Calculated properties

Task: estimate the r2SCAN+rVV10 result for Cu2InGaTe4 (I-4).
Answer: max. phonon frequency 208 cm^-1, highest long-wavelength LO phonon frequency ωLO 207 cm^-1, mean vibrational frequency 125 cm^-1, Debye temperature θD from the average phonon frequency 240 K, maximum phonon gap 0 cm^-1 and zero-point energy 23.3 meV per atom